- In₂Ge₂S₇ in #227: DFT-r2SCAN (remark: without LO-TO splitting) maximum zone-center phonon frequency (no LO-TO splitting) 390 1/cm
- ordered In₀.₆Al₀.₄P₀.₆Sb₀.₄ in #160, using the In₃Al₂As₃Sb₂ cell parameters: DFT-PBEsol (remark: without LO-TO splitting) maximum zone-center phonon frequency (no LO-TO splitting) 392 1/cm
- Zn₃Ca₃S₄Te₂ in #156: PET-OMat-S (machine-learned potential) (remark: without LO-TO splitting) maximum zone-center phonon frequency (no LO-TO splitting) 330 1/cm
- FeB in #63, (001) plane strained biaxially by +2.4%, remaining dimensions unchanged: DFT-r2SCAN (remark: without LO-TO splitting) maximum zone-center phonon frequency (no LO-TO splitting) 799 1/cm